Computed values

am-Ga2O3, H atom (neighbours Ga at 1.58 Å (which has 4 O); nearest O at 2.46 and 2.58 Å) at interstitial H (charge -1; as H on metal; nearest metals Ga at 1.6 Å, Ga at 2.5 Å, Ga at 2.6 Å, Ga at 2.8 Å and Ga at 3.7 Å) by r2SCAN meta-GGA (remark: such values missed their lab check, which had only other elements; a learned potential made the glass; usually not the lowest form at this charge; includes a lasting rearrangement of the glass) -> ²H quadrupole coupling constant C_Q 0.064 MHz, quadrupole asymmetry parameter η 0.09
the reaction SiH2Br2* → SiHBr2* + H* on Si-terminated C54-TiSi2(111) by r²SCAN+rVV10//rev-vdW-DF2 (remark: not checked against measurements) -> surface reaction energy ΔE, each adsorbate in its own cell -0.52 eV
hexagonal La2O3, vacancy-Ga pair (V(La)–Ga(La)), ground-state configuration along the migration path by HSE06 hybrid DFT (remark: a rival form or path lies close; not checked against measurements) -> lowest principal elastic dipole moment at charge -3 and EF = Ev (positive sign: defect expands the lattice) -4.7 eV, intermediate principal value of the force dipole tensor (elastic dipole, positive for dilation of the crystal) in the -3 charge state, EF at the valence band top 0.0 eV, highest principal component of the elastic dipole tensor, P_max (charge state -3, Fermi level at the valence band maximum, positive for expansion of the host) 3.6 eV
bare RuAl(110) surface, surface Ru atom (bonded to 6 Al and 4 Ru, and to Cl of the adsorbate; 0.1 Å above the adsorbate-free surface's top heavy atom; one of 3 alike) beside reacted GaCl3 (split into ClGa (on Ru) and 2 × Cl (on Al and Ru)), coverage = 1.00/nm2 by r²SCAN ΔSCF on r²SCAN+rVV10 geometries (remark: its lab check passed, but had no case like this; its calibration, in a metal, may not carry over; other products may be lower) -> Ru 3d5/2 BE (vs. EF, one-point calibration to experiment) 278.64 eV
initially bare a-Al2O3 after replacement of 7.2 O/nm² with Cl (2 Cl per O replaced), cell area 1.11 nm² by RPBE//r²SCAN+rVV10 (remark: a rebuilt layer, which a real surface needn't reach; one patch of a glass that a learned potential made) -> E_vac(modified) − E_vac(unmodified), each relative to the potential deep in the slab 1.83 eV
gaseous MoF5⁻, triplet, anion of: molybdenum pentafluoride by ωB97X-D3(BJ) -> distance from the Mo centre to the nearest ligand F atom 1.871 angstrom, longest Mo(center)–F(ligand) distance 1.979 angstrom, F-Mo-F bond angle (min.) 90 deg, θ_max(F–Mo–F) 180 deg
Al (Fm-3m, cubic), F trapped at a vacancy by RPBE on rescaled r²SCAN geometries (remark: not checked against measurements) -> base-10 logarithm of the number of vacancies per host atom needed to bind half of the fluorine atoms at 100 °C -13.4, base-10 logarithm of the number of vacancies per host atom needed to bind half of the fluorine atoms at 400 °C -7.6, base-10 logarithm of the number of vacancies per host atom needed to bind half of the fluorine atoms at 800 °C -4.9
amorphous In-Ga oxide (In:Ga = 2:1), O atom (bonded to 1 In and 2 Ga; 2.73 Å from the defect) at an O vacancy holding one H (charge +1; as H on metal; the missing O was bonded to 1 In and 2 Ga; nearest metals Ga at 2.1 Å, Ga at 2.5 Å, In at 3.1 Å, Ga at 3.2 Å and Ga at 3.6 Å) by r2SCAN meta-GGA (remark: such values missed their lab check; a learned potential made the glass) -> C_Q(¹⁷O) 4.53 MHz, quadrupole asymmetry parameter η 0.44